Computed values

Cs4Cd6S9 in #1 was studied in r2SCAN, where its ρ_calc equals 4.35 g/cm3, its formation energy ΔE_cp relative to the most competing phases equals 32 meV per atom and its E_coh equals 2.87 eV per atom.
Within r2SCAN, KZr2O2N in #186 is found to have a ρ_calc of 5.50 g/cm3, a formation energy ΔE_cp relative to the most competing phases of 48 meV per atom and an E_coh of 6.26 eV per atom.